{"compound": "intermetallic V4Cr3Ru", "space_group": "Pmmm, No. 47", "system": "neutral vanadium vacancy defect (Va_V) (next to 6 Cr, 2 Ru and 6 V), 32 atoms per supercell", "method": "r2SCAN", "average outward breathing displacement of the defect's nearest neighbours [angstrom]": -0.025, "greatest distance moved by any host atom [angstrom]": 0.059}
{"compound": "intermetallic HfZr3Pd2", "space_group": "P4mm, No. 99", "method": "HISS", "N(E) within ~0.4 eV of E_F [states/eV per atom]": 0.552}
{"compound": "PdGaO2 (palladium gallium oxide)", "space_group": "P6_3/mmc, No. 194", "system": "silicon-on-gallium substitution (Si_Ga), 12.5% Si substitution", "method": "PBEsol", "N(E) within ~0.4 eV of E_F [states/eV per atom]": 0.228}
{"compound": "La2Rh3Ge (lanthanum rhodium germanide)", "space_group": "R-3m, No. 166", "system": "neutral germanium vacancy defect (Vac_Ge), 24 atoms per supercell", "method": "r2SCAN+D3(BJ)", "N(E) within ~0.4 eV of E_F [states/eV per atom]": 0.447}
{"compound": "Cs2CuAuCl6 (cesium copper gold chloride)", "space_group": "I4/mmm, No. 139", "method": "MS0", "remark": "doubtful: it includes the strain energy of another functional's geometry", "formation energy per atom [eV atom⁻¹]": -1.22}
{"compound": "NbVMo6", "space_group": "P4/mmm", "system": "Ti substituting for Mo (site 2 of 3), 1 in 24", "method": "PBEsol", "N(E) within ~0.4 eV of E_F [states/eV per atom]": 0.592}
{"compound": "Y4Ru2Ag", "space_group": "R-3m", "method": "PET-OMat-S (machine-learned potential)", "remark": "without LO-TO splitting", "top zone-centre optical mode [cm-1]": 175}
{"compound": "HfTiSnS6 (hafnium titanium tin sulfide)", "space_group": "Cm, No. 8", "system": "ultrathin sheet, 2-layer", "method": "HSE06+D3(BJ)", "computed minimum direct band gap [eV]": 1.737}